Simulation summary

ZrTe$_2$, isolated sheet, on the lattice of TiTe2 by GGA-PBE -> nearest-neighbor distance averaged over all atoms 2.887 angstrom, vertical distance between the top and bottom atoms 3.819 angstrom, average nearest-neighbor distance at the 6-coordinate Zr site 2.887 angstrom
MgCd$_2$HgSe$_4$ (Pmm2), +3% uniaxial strain along [010], other dimensions held by GGA-PBE -> nearest-neighbor distance averaged over all atoms 2.672 angstrom, shortest Hg–neighbor distance in the first coordination shell 2.721 angstrom, longest Hg bond length in the first coordination shell 2.748 angstrom
WCu (P4/nmm), on the lattice of TiCu by r2SCAN meta-GGA -> nearest-neighbor distance averaged over all atoms 2.563 angstrom, average nearest-neighbor distance at the 14-coordinate W site 2.834 angstrom
IrCo4Ni2 (Cm), +1.8% shear strain between [100] and [010] by DFT-LDA -> nearest-neighbor distance averaged over all atoms 2.410 angstrom, shortest Ir–neighbor distance in the first coordination shell 2.477 angstrom, longest Ir bond length in the first coordination shell 2.537 angstrom
PdTaVS$_6$, isolated sheet by DFT-LDA -> nearest-neighbor distance averaged over all atoms 2.363 angstrom, vertical distance between the top and bottom atoms 2.859 angstrom, cell parameter a 5.737 angstrom, average nearest-neighbor distance at the 6-coordinate Pd site 2.385 angstrom
Cr$_2$N (P$\bar{3}$1m), on the lattice of Ta2N by GGA-PBEsol -> nearest-neighbor distance averaged over all atoms 2.094 angstrom, average nearest-neighbor distance at the 3-coordinate Cr site 2.115 angstrom
InS, sheet, on the lattice of InSe by DFT-LDA -> nearest-neighbor distance averaged over all atoms 2.521 angstrom, vertical distance between the top and bottom atoms 2.985 angstrom, average nearest-neighbor distance at the 3-coordinate S site 2.530 angstrom
PtZn (P6$_3$/mmc), on the lattice of PtSn by GGA-PBEsol -> nearest-neighbor distance averaged over all atoms 2.731 angstrom, average nearest-neighbor distance at the 6-coordinate Zn site 2.743 angstrom
Zr$_2$InC (P6$_3$/mmc), on the lattice of Ti2InC by GGA-PBEsol -> nearest-neighbor distance averaged over all atoms 2.356 angstrom, average nearest-neighbor distance at the 3-coordinate Zr site 2.173 angstrom
Ag$_2$TaNbO$_6$ (R3), +2.4% biaxial strain in the (11-20) plane, other dimensions held by r2SCAN meta-GGA -> nearest-neighbor distance averaged over all atoms 2.017 angstrom, shortest Ta–neighbor distance in the first coordination shell 1.890 angstrom, longest Ta bond length in the first coordination shell 2.192 angstrom
Ag$_2$AuCl$_3$ (P$\bar{3}$m1), on the lattice of Ag2AuBr3 by GGA-PBEsol -> nearest-neighbor distance averaged over all atoms 2.829 angstrom, average nearest-neighbor distance at the 6-coordinate Cl site 2.835 angstrom
W$_2$CoNi (Pmmm), +2.25% biaxial strain in the (001) plane, other dimensions held by GGA-PBE -> nearest-neighbor distance averaged over all atoms 2.651 angstrom, shortest Co–neighbor distance in the first coordination shell 2.664 angstrom, longest Co bond length in the first coordination shell 2.730 angstrom